First-principles data

r2SCAN+rVV10 run on m-HfO2 (111) slab in vacuum (P21/c, 5 cation layers), H2O adsorbed on both faces, 6 per 49 Å² on each (remark: not checked against measurements; some molecules are loosely bound and turn easily; sensitive to the arrangement of H; the k-mesh can miss a band edge) finished: average ionization potential of the two surfaces = 6.03 eV, electron affinity χ (two-surface average) = 1.29 eV, calculated band gap (counting any surface states) = 4.74 eV
one-shot HSE06 on r2SCAN+rVV10 orbitals and geometries run on isolated slab of 6 cation layers cleaved from bulk α-Al2O3 (corundum, R-3c) along the (11-20) plane, indexed with a = 4.8 Å, b = 4.8 Å, c = 13.0 Å, slab cell relaxed in plane, per-area values normalized to the as-cut area, no adsorbates (remark: not checked against measurements; the k-mesh can miss a band edge) finished: average ionization potential of the two surfaces = 8.14 eV, electron affinity χ (two-surface average) = 3.03 eV, calculated band gap (counting any surface states) = 5.11 eV
one-shot HSE06 on r2SCAN+rVV10 orbitals and geometries run on a free-standing (011) film of 8 cation layers cut from polar orthorhombic (Pca21) ZrO2, polar axis c, 1×2 cell, with 1 × (O²⁻ added on the positive face and O²⁻ taken off on the negative face) per 76 Å² cell (remark: this method missed its lab check; the k-mesh can miss a band edge) finished: ionization energy from the bulk VBM at the positive polar surface = 7.03 eV, bulk-referenced ionization potential of the negatively polarized surface = 7.26 eV
one-shot HSE06 on r2SCAN+rVV10 orbitals and geometries run on a free-standing (112) film of 6 cation layers cut from anatase (I41/amd) TiO2, with 2 H2O taken up on each face per 29 Å² cell (remark: this method missed its lab check; sensitive to the arrangement of H; the k-mesh can miss a band edge) finished: IP (bulk VBM, average of both sides) = 7.29 eV
r2SCAN+rVV10 run on a free-standing (11-20) film of 8 cation layers cut from wurtzite (P63mc) GaN, bare (remark: not checked against measurements; the k-mesh can miss a band edge) finished: average ionization potential of the two surfaces = 6.10 eV, electron affinity χ (two-surface average) = 3.95 eV, calculated band gap (counting any surface states) = 2.15 eV
HSE06 on r2SCAN+rVV10 geometries run on a free-standing (010) film of 2 cation layers cut from polar orthorhombic (Pca21) Hf0.5Zr0.5O2, polar axis c, Hf and Zr in alternate planes, with 2 × (O replaced by 2 F) on each face per 27 Å² cell (remark: not checked against measurements; it may have no barrier to the lower form; only metastable; the k-mesh can miss a band edge) finished: average ionization potential of the two surfaces = 11.36 eV, electron affinity χ (two-surface average) = 4.42 eV, calculated band gap (counting any surface states) = 6.93 eV
r2SCAN+rVV10 run on substrate-free (-201) film of beta-Ga2O3 (C2/m) made up of 6 cationic layers, 12.2 × 3.0 × 5.8 Å cell setting, 2×1 lateral supercell, uptake of 2 HCl per 45 Å² of each surface (remark: not checked against measurements; sensitive to the arrangement of H; the k-mesh can miss a band edge) finished: average ionization potential of the two surfaces = 7.53 eV, electron affinity χ (two-surface average) = 5.39 eV, calculated band gap (counting any surface states) = 2.14 eV
one-shot HSE06 on r2SCAN+rVV10 orbitals and geometries run on free-standing SnO2(101) thin film (rutile, P42/mnm, 6 cation layers), NH3 adsorbed on both faces, 1 per 27 Å² on each (remark: not checked against measurements; sensitive to the arrangement of H; the k-mesh can miss a band edge) finished: average ionization potential of the two surfaces = 5.98 eV
r2SCAN+rVV10 run on c-CeO2(110) (fluorite, Fm-3m, free-standing slab, 8 cation layers), F substituted for O at 2 F per O, 1 O replaced per 42 Å² on each face (remark: not checked against measurements; the k-mesh can miss a band edge) finished: average ionization potential of the two surfaces = 7.71 eV, electron affinity χ (two-surface average) = 5.64 eV, calculated band gap (counting any surface states) = 2.07 eV